DFT results

Al-terminated NiAl(100) slab with N substituted at one Al site 5.7 Å below the surface, N relaxes off the site by r2SCAN+rVV10 on rescaled rev-vdW-DF2 geometries (remark: the same calculation in rev-vdW-DF2 missed its lab check on pure metals; the clean slab may be magnetic; run without spin, though it may be magnetic) → substitution energy (N taken from gaseous NH3 minus 3/2 H2, Al returned to solid Al) 4.79 eV
substitutional Ga at a site 4.1 Å below the Cu(111) surface by rev-vdW-DF2 (remark: this method missed its lab check on pure metals) → substitution energy (Ga taken from gaseous GaH3 minus 3/2 H2, Cu returned to solid Cu) -1.85 eV
Hf in place of one Mo atom 4.6 Å below the Si-terminated hexagonal MoSi2(10-11) surface by RPBE on rescaled rev-vdW-DF2 geometries (remark: the same calculation in rev-vdW-DF2 missed its lab check on pure metals) → substitution energy (Hf taken from solid Hf, Mo returned to solid Mo) 0.32 eV
single In-for-Si substitution 2.5 Å under the mixed Ni–Si termination of NiSi(111), axes b < a < c by rev-vdW-DF2 (remark: this method missed its lab check on pure metals) → substitution energy (In taken from gaseous InH3 minus 3/2 H2, Si returned to solid Si) -0.82 eV, segregation energy (from the like site 4.9 Å deep, negative if this site is favored) -0.01 eV